Calculated properties

r²SCAN+U shifted to the HSE06 gap run on Ni5HfO4(BO3)2 in Pnma, #62 finished: onset of direct absorption at 1 per μm = 4.94 eV, calculated onset above band gap = 0.38 eV, onset of direct absorption at 10 per μm = 5.35 eV, direct absorption at 589 nm = 0.00 per μm, efficiency of an ideal solar cell 0.5 μm thick by direct absorption = 0.0 %